unsupported 6-cation-layer HfO2 (010) slab cleaved from the antipolar Pbca phase, indexed on a 10.0 × 5.2 × 5.0 Å cell, with 5 H2O taken up on each face per 50 Å² cell; r²SCAN+rVV10 (remark: this method missed its lab check; the bare film is only metastable); energy change from the bare film (per H2O taken up, negative if favorable): -1.577 eV